Simulation summary

An N atom (in a molecule with no bond to the surface; bonded to 2 C and Ta; N-C 1.45 Å, N-Ta 1.98 Å) of intact adsorbed Ta(NMe2)5 on Si(100)-(2×1) with the dangling bond of every dimer atom saturated by one H (areal coverage of 0.85 per square nanometer) was studied in r²SCAN+rVV10, where its height above the adsorbate-free surface's top heavy atom equals 6.5 Å.